Ba2Ta2TeO10 [Pbca] by r2SCAN meta-GGA → electron effective mass 1.40 m0
lead sulfite [P2_1/m, monoclinic] by r2SCAN meta-GGA → electron effective mass 0.76 m0
FrTl2NbS4 (francium thallium niobium sulfide) [I-42m, tetragonal] by r2SCAN+rVV10 → electron effective mass 1.70 m0
scandium vanadate [C2/m, monoclinic] by r2SCAN meta-GGA → electron effective mass 1.90 m0
Ga(SO4)(OH) [C2/c, monoclinic] by r2SCAN meta-GGA → electron effective mass 0.47 m0
SrTeSe2 [Pm, monoclinic] by r2SCAN+rVV10 → electron effective mass 0.55 m0
KNaC2 (potassium sodium carbide) [Pnma, orthorhombic] by r2SCAN meta-GGA → electron effective mass 1.70 m0
Cs2TiNb6O18 (cesium titanium niobium oxide) [P-3m1, trigonal] by r2SCAN meta-GGA → electron effective mass 1.40 m0
Bi3GaO6 (bismuth gallium oxide) [P2_1/c, monoclinic] by r2SCAN meta-GGA → electron effective mass 0.91 m0
lithium calcium phosphate [P31c, trigonal] by r2SCAN meta-GGA → electron effective mass 0.61 m0
Na6RhF12 (sodium rhodium fluoride) [P-1, triclinic] by r2SCAN meta-GGA → electron effective mass 24.00 m0
hexagonal sodium phosphide by r2SCAN meta-GGA → electron effective mass 0.15 m0
Bi2Ge2Se5 [P-3m1, trigonal] by r2SCAN+rVV10 → electron effective mass 0.21 m0
Sr2IrO5 (strontium iridium oxide) [Pnma, orthorhombic] by r2SCAN meta-GGA → electron effective mass 3.40 m0
Rb2Pm2PaS6 [C2/m] by r2SCAN+rVV10 → electron effective mass 1.30 m0
CsCl4F [C2/m] by r2SCAN+rVV10 → electron effective mass 0.65 m0
KLu2CuS4 (potassium lutetium copper sulfide) [Cmcm, orthorhombic] by r2SCAN meta-GGA → electron effective mass 0.63 m0
SrNdCuSe2S [Cmcm, orthorhombic] by r2SCAN meta-GGA → electron effective mass 0.59 m0
K3LaBi2O6 (potassium lanthanum bismuth oxide) [P-3m1, trigonal] by r2SCAN meta-GGA → electron effective mass 0.99 m0
RbMg4Sb3 (rubidium magnesium antimonide) [P4/mmm, tetragonal] by r2SCAN+rVV10 → electron effective mass 0.39 m0
RbBaCoH6 [F-43m] by r2SCAN meta-GGA → electron effective mass 1.20 m0
InTiF6 [P-1] by r2SCAN+U → electron effective mass 3.30 m0
AsBr5Cl6 [P-1, triclinic] by r2SCAN+rVV10 → electron effective mass 1.70 m0
CuClF10 [P2_1/c, monoclinic] by r2SCAN+rVV10 → electron effective mass 2.90 m0